Computed values

r2SCAN+rVV10 predicts that the orthorhombic W2VTiN2 (100) surface (Imm2, orthorhombic) (6.3-Å-thick slab) has a work function of 4.1 eV.